Computed values

## a-SiO2 slab with 4.1 surface OH per nm², reaction O-[C5H15N2Si]* + Hf(NMe2)4 → O-Hf(NMe2)3* + [C5H15N2Si]NMe2 (Hf(NMe2)4 = tetrakis(dimethylamido)hafnium) at a full inhibitor layer of tris(dimethylamino)(methyl)silane (bound by SiMe(NMe2)3 + H* → SiC5H15N2* + C2H7N; 1.4 per nm²), 1.45 nm² supercell
optB88-vdW//r2SCAN+rVV10 results
remark: not checked against measurements; from a constrained structure, not a true saddle; one patch of a glass that a learned potential made; the slab has a lower form; the true top may be higher
transition-state energy (relative to the separated reactants): 0.42 eV
activation barrier (from the adsorbed state): 1.65 eV